{"compound": "amorphous TiO₂ with 4.1 OH per 100 Å² of surface", "system": "reaction O-H* + Ru(EtCp)2 → O-Ru(EtCp)* + EtCpH (Ru(EtCp)2 = bis(ethylcyclopentadienyl)ruthenium) at a full inhibitor layer of acetylacetone (enol) (bound by Hacac + OH* → C5H7O2* + H2O; 2.0 per nm²), cell footprint 1.46 nm², gas pressure set to 10 Pa", "method": "transition-state theory on r2SCAN+rVV10", "remark": "not checked against measurements; from a constrained structure, not a true saddle; one patch of a glass that a learned potential made; with estimated vibrations", "log10(net TOF / s⁻¹) at 150 °C, without competing reactions": -26.7, "log10(net TOF / s⁻¹) at 250 °C, without competing reactions": -21.9, "log10(net TOF / s⁻¹) at 350 °C, without competing reactions": -18.6}
{"compound": "clean (100) surface of TiN", "system": "reaction Mo(cht)(CO)3 → MoC10H8O3* (in which its C bonds to the surface's N; Mo(cht)(CO)3 = tricarbonyl(cycloheptatriene)molybdenum), cell footprint 1.16 nm², gas pressure set to 10 Pa", "method": "transition-state theory on optB88-vdW//r2SCAN+rVV10", "remark": "r2SCAN+rVV10 missed its lab check on sticking probabilities; the adsorbed molecule has a nearly broken bond; the product can fall back, so it assumes a further step that takes 1 s; with estimated vibrations", "log10(net TOF / s⁻¹) at 150 °C, without competing reactions": -8.4, "log10(net TOF / s⁻¹) at 250 °C, without competing reactions": -6.8, "log10(net TOF / s⁻¹) at 350 °C, without competing reactions": -5.7, "log10(net TOF / s⁻¹) at 450 °C, without competing reactions": -5.8}
{"compound": "amorphous SiO₂ with 4.1 OH per 100 Å² of surface", "system": "reaction [C2H5O]* + MoF6 → F* + [C2H5O]MoF5 at a full inhibitor layer of ethanol (bound by EtOH + OH* → C2H5O* + H2O; 3.4 per nm²), less one molecule per cell,, cell footprint 1.45 nm², gas pressure set to 10 Pa", "method": "transition-state theory on r2SCAN+rVV10", "remark": "not checked against measurements; one patch of a glass that a learned potential made; the slab has a lower form; with estimated vibrations", "log10(net TOF / s⁻¹) at 250 °C, without competing reactions": -8.0, "log10(net TOF / s⁻¹) at 400 °C, without competing reactions": -6.4, "log10(net TOF / s⁻¹) at 550 °C, without competing reactions": -5.4}
{"compound": "bare Pt(111)", "system": "reaction HfCp2Cl2 → C10H9Cl2Hf* + H* (by C-H scission; HfCp2Cl2 = dichlorobis(cyclopentadienyl)hafnium), 1.07 nm² cell, gas at 10 Pa", "method": "transition-state theory on optB88-vdW//r2SCAN+rVV10", "remark": "r2SCAN+rVV10 missed its lab check on sticking probabilities; a lower path may exist; a lower, reacted state exists; assumes that the H is carried off; its electronic state is in doubt; with estimated vibrations", "log10(net TOF / s⁻¹) at 150 °C, without competing reactions": 4.1, "log10(net TOF / s⁻¹) at 250 °C, without competing reactions": 4.1, "log10(net TOF / s⁻¹) at 350 °C, without competing reactions": 3.9, "log10(net TOF / s⁻¹) at 450 °C, without competing reactions": 3.5}
{"compound": "amorphous HfO₂ with 6.7 OH per 100 Å² of surface", "system": "reaction [C2H3O2]* + Hf(OtBu)4 → OtBu* + [C2H3O2]Hf(OtBu)3* (Hf(OtBu)4 = tetrakis(tert-butoxo)hafnium) at a full inhibitor layer of acetic acid (bound by AcOH + OH* → C2H3O2* + H2O; 6.7 per nm²), less one molecule per cell,, cell footprint 1.19 nm², gas pressure set to 10 Pa", "method": "transition-state theory on HSE06-D3(BJ)//r2SCAN+rVV10", "remark": "not checked against measurements; crowded by its periodic images; from a constrained structure, not a true saddle; one patch of a glass that a learned potential made; other bonds change too; the product can fall back, so it assumes a further step that takes 1 s; with estimated vibrations", "log10(net TOF / s⁻¹) at 150 °C, without competing reactions": -17.0, "log10(net TOF / s⁻¹) at 250 °C, without competing reactions": -14.8, "log10(net TOF / s⁻¹) at 350 °C, without competing reactions": -13.9}
{"compound": "H-passivated Si(100)-2×1 with each dimer atom bonded to one H", "system": "reaction Si-H* + SiHCl3 → Si-SiHCl2* + HCl, cell footprint 1.18 nm², gas pressure set to 10 Pa", "method": "transition-state theory on optB88-vdW//r2SCAN+rVV10", "remark": "r2SCAN+rVV10 missed its lab check on sticking probabilities; with estimated vibrations", "log10(net TOF / s⁻¹) at 150 °C, without competing reactions": -16.8, "log10(net TOF / s⁻¹) at 250 °C, without competing reactions": -13.5, "log10(net TOF / s⁻¹) at 350 °C, without competing reactions": -11.2, "log10(net TOF / s⁻¹) at 450 °C, without competing reactions": -9.6}
{"compound": "amorphous Si₃N₄ with surface densities of 4.3 NH₂ and 4.3 NH per nm²", "system": "reaction [C5HF6O2]* + Ru(EtCp)2 → EtCp* + [C5HF6O2]Ru(EtCp) (Ru(EtCp)2 = bis(ethylcyclopentadienyl)ruthenium) at a full inhibitor layer of hexafluoroacetylacetone (enol) (bound by Hhfac + NH2* → C5HO2F6* + NH3; 1.7 per nm²), cell footprint 1.16 nm², gas pressure set to 10 Pa", "method": "transition-state theory on r2SCAN+rVV10", "remark": "not checked against measurements; from a constrained structure, not a true saddle; its edge-sharing tetrahedra may be unusually reactive; one patch of a glass that a learned potential made; the final products' energy is unknown; the slab has a lower form; with estimated vibrations", "log10(net TOF / s⁻¹) at 150 °C, without competing reactions": -54.9, "log10(net TOF / s⁻¹) at 250 °C, without competing reactions": -44.7, "log10(net TOF / s⁻¹) at 350 °C, without competing reactions": -37.8}
{"compound": "bare Ru(0001) surface", "system": "reaction Ru(EtCp)2 → C14H17Ru* + H* (by C-H scission; Ru(EtCp)2 = bis(ethylcyclopentadienyl)ruthenium) at a full inhibitor layer of aniline (bound by aniline → C6H6N* + ½ H2; 1.9 per nm²), less one molecule per cell,, cell footprint 1.57 nm², gas pressure set to 10 Pa", "method": "transition-state theory on optB88-vdW//r2SCAN+rVV10", "remark": "not checked against measurements; assumes that the H is carried off; with estimated vibrations", "log10(net TOF / s⁻¹) at 150 °C, without competing reactions": 4.2, "log10(net TOF / s⁻¹) at 250 °C, without competing reactions": 4.1, "log10(net TOF / s⁻¹) at 350 °C, without competing reactions": 4.1}
{"compound": "hydroxylated m-ZrO₂(-111) with 4.5 × 10¹⁴ bridging OH/cm²", "system": "reaction C4H9O2* + H2O → C4H10O2 + OH* at a full inhibitor layer of butanal (bound by butanal + H* → C4H9O*; 3.0 per nm²), cell footprint 1.33 nm², gas pressure set to 10 Pa", "method": "transition-state theory on HSE06-D3(BJ)//r2SCAN+rVV10", "remark": "r2SCAN+rVV10 missed its lab check on layers' densities and losses; a higher saddle may lie on the way", "log10(net TOF / s⁻¹) at 150 °C, without competing reactions": -10.9, "log10(net TOF / s⁻¹) at 250 °C, without competing reactions": -6.5, "log10(net TOF / s⁻¹) at 350 °C, without competing reactions": -4.4, "log10(net TOF / s⁻¹) at 450 °C, without competing reactions": -2.8}
{"compound": "unpassivated a-Al₂O₃ slab without adsorbates", "system": "reaction MoO2Cl2 → MoO2Cl* + Cl* at a full inhibitor layer of (dimethylamino)trimethylsilane (bound by SiMe3(NMe2) → SiC4H12N* + CH3*; 0.9 per nm²), cell footprint 1.11 nm², gas pressure set to 10 Pa", "method": "transition-state theory on rev-vdW-DF2//r2SCAN+rVV10", "remark": "not checked against measurements; one patch of a glass that a learned potential made; the product can fall back, so it assumes a further step that takes 1 s; with estimated vibrations", "log10(net TOF / s⁻¹) at 250 °C, without competing reactions": -5.9, "log10(net TOF / s⁻¹) at 400 °C, without competing reactions": -7.9, "log10(net TOF / s⁻¹) at 550 °C, without competing reactions": -9.2}
{"compound": "bare Mo(110) surface", "system": "reaction Mo(cht)(CO)3 → Mo(cht)(CO)2* + CO* (Mo(cht)(CO)3 = tricarbonyl(cycloheptatriene)molybdenum) at a full inhibitor layer of 3-hexyne (bound by hexyne → C6H9* + ½ H2; 3.3 per nm²), less one molecule per cell,, cell footprint 1.54 nm², gas pressure set to 10 Pa", "method": "transition-state theory on rev-vdW-DF2//r2SCAN+rVV10", "remark": "not checked against measurements; a spectator ligand has slipped on or left its metal; from a constrained structure, not a true saddle; with estimated vibrations", "log10(net TOF / s⁻¹) at 150 °C, without competing reactions": 4.2, "log10(net TOF / s⁻¹) at 250 °C, without competing reactions": 4.1, "log10(net TOF / s⁻¹) at 350 °C, without competing reactions": 3.9}
{"compound": "bare W(110)", "system": "reaction Ru(chd)(CO)3 → Ru(chd)(CO)2* + CO* (Ru(chd)(CO)3 = tricarbonyl(1,3-cyclohexadiene)ruthenium), 1.13 nm² cell, gas at 10 Pa", "method": "transition-state theory on r2SCAN+rVV10", "remark": "this method missed its lab check on sticking probabilities; the product can fall back, so it assumes a further step that takes 1 s", "log10(net TOF / s⁻¹) at 150 °C, without competing reactions": 3.9, "log10(net TOF / s⁻¹) at 250 °C, without competing reactions": 3.4, "log10(net TOF / s⁻¹) at 350 °C, without competing reactions": 3.0, "log10(net TOF / s⁻¹) at 450 °C, without competing reactions": 2.7}
{"compound": "amorphous InGaZnO₄ with 6.9 OH per 100 Å² of surface", "system": "reaction O-H* + Hf(NMe2)4 → O-Hf(NMe2)3* + HNMe2 (Hf(NMe2)4 = tetrakis(dimethylamido)hafnium) at a full inhibitor layer of butanethiol (bound by BuSH + OH* → C4H9S* + H2O; 5.2 per nm²), cell footprint 1.16 nm², gas pressure set to 10 Pa", "method": "transition-state theory on rev-vdW-DF2//r2SCAN+rVV10", "remark": "not checked against measurements; from a constrained structure, not a true saddle; one patch of a glass that a learned potential made; the final products' energy is unknown; the slab has a lower form; with estimated vibrations", "log10(net TOF / s⁻¹) at 150 °C, without competing reactions": -63.3, "log10(net TOF / s⁻¹) at 250 °C, without competing reactions": -52.3, "log10(net TOF / s⁻¹) at 350 °C, without competing reactions": -44.8}
{"compound": "amorphous Si2N2O with 1.7 NH2, 3.4 OH and 3.4 NH per nm²", "system": "reaction C3H9OSi* + H* → C3H10OSi at a full inhibitor layer of (dimethylamino)trimethylsilane (bound by SiMe3(NMe2) + H* → SiC3H9* + C2H7N; 2.5 per nm²), 1.18 nm² cell", "method": "transition-state theory on optB88-vdW//r2SCAN+rVV10", "remark": "r2SCAN+rVV10 missed its lab check on layers' densities and losses; an upper limit; from a constrained structure, not a true saddle; its edge-sharing tetrahedra may be unusually reactive; one patch of a glass that a learned potential made; the loss may only thin the layer; the slab has a lower form; with estimated vibrations", "log10(net TOF / s⁻¹) at 150 °C, without competing reactions": -28.4, "log10(net TOF / s⁻¹) at 250 °C, without competing reactions": -20.4, "log10(net TOF / s⁻¹) at 350 °C, without competing reactions": -15.0, "log10(net TOF / s⁻¹) at 450 °C, without competing reactions": -11.0}
{"compound": "Cu2O(100) with 5.6 bridging OH per nm² (a model of copper's native oxide)", "system": "reaction HfCl4 → HfCl3* + Cl* at a full inhibitor layer of acetylacetone (enol) (bound by Hacac + OH* → C5H7O2* + H2O; 2.8 per nm²), 1.43 nm² cell, gas at 10 Pa", "method": "transition-state theory on HSE06-D3(BJ)//r2SCAN+rVV10", "remark": "not checked against measurements; from a constrained structure, not a true saddle; in the adsorbed product the ligand only bridges to the surface; the product can fall back, so it assumes a further step that takes 1 s; the top may be a constrained point on the way into the layer; with estimated vibrations", "log10(net TOF / s⁻¹) at 150 °C, without competing reactions": -3.4, "log10(net TOF / s⁻¹) at 250 °C, without competing reactions": -5.2, "log10(net TOF / s⁻¹) at 350 °C, without competing reactions": -6.3}
{"compound": "amorphous Ta₂O₅ with 4.7 OH per 100 Å² of surface", "system": "reaction [C4H9S]* + MoCl5 → Cl* + [C4H9S]MoCl4 at a full inhibitor layer of butanethiol (bound by BuSH + OH* → C4H9S* + H2O; 3.1 per nm²), less one molecule per cell,, cell footprint 1.27 nm², gas pressure set to 10 Pa", "method": "transition-state theory on optB88-vdW//r2SCAN+rVV10", "remark": "not checked against measurements; one patch of a glass that a learned potential made; the slab has a lower form; with estimated vibrations", "log10(net TOF / s⁻¹) at 250 °C, without competing reactions": 4.1, "log10(net TOF / s⁻¹) at 400 °C, without competing reactions": 4.1, "log10(net TOF / s⁻¹) at 550 °C, without competing reactions": 4.0}
{"compound": "Mo native oxide, modeled as a-MoO₃ with 4.1 OH/nm²", "system": "reaction O-H* + MoO2Cl2 → O-MoO2Cl* + HCl, cell footprint 1.46 nm², gas pressure set to 10 Pa", "method": "transition-state theory on ωB97M-V//r2SCAN+rVV10", "remark": "r2SCAN+rVV10 missed its lab check on sticking probabilities; an upper limit; from a constrained structure, not a true saddle; one patch of a glass that a learned potential made; with estimated vibrations", "log10(net TOF / s⁻¹) at 150 °C, without competing reactions": -5.3, "log10(net TOF / s⁻¹) at 250 °C, without competing reactions": -4.4, "log10(net TOF / s⁻¹) at 350 °C, without competing reactions": -3.7, "log10(net TOF / s⁻¹) at 450 °C, without competing reactions": -3.2}